Simulation summary

Within DFT-LDA, La2Ni8ZnGa (space group P-6m2, no. 187) is found to have a cell volume per atom of 13.9 Å³ per atom.
Within r²SCAN+rVV10, Ba2ZrPbO6 (space group Fm-3m, no. 225) (-2% equibiaxial strain in (001)) (remark: doubtful) is found to have a harmonic mean of the directional hole effective masses of 1.250 m_e.
Within DFT (PBEsol), LiSr4Mg (space group I422, no. 97) (+3% equibiaxial strain in (100)) is found to have a cell volume per atom of 43.6 Å³ per atom.
Within PET-OMat-S (machine-learned potential), Zr2VCo3Si3 (space group Amm2, no. 38) (remark: without LO-TO splitting) is found to have a highest-frequency Γ mode without LO–TO splitting of 411 cm⁻¹.
KLaNb2O6 (space group P4/mmm, no. 123) was studied in MACE-MPA-0 (machine-learned potential), where its cell volume per atom equals 13.5 Å³ per atom.
TiNbN2 (space group P4/mmm, no. 123) (+1.5% equibiaxial strain in (001)) was studied in DFT (PBE), where its cell volume per atom equals 10.5 Å³ per atom.
Within DFT (PBEsol), L10 PdPt is found to have a cell volume per atom of 14.7 Å³ per atom.
YGa2AlP4 (space group Pm, no. 6) was studied in MACE-MPA-0 (machine-learned potential) (remark: without LO-TO splitting), where its highest-frequency Γ mode without LO–TO splitting equals 376 cm⁻¹.